First-principles data

DFT-PBE run on HgZnCu4Si2Se8 (space group C2) finished: mixing enthalpy with respect to I-4 Cu2HgSiSe4 and I-4 Cu2ZnSiSe4 = 3.977 meV/atom, hole effective mass mh* harmonically averaged over directions = 0.169 m_e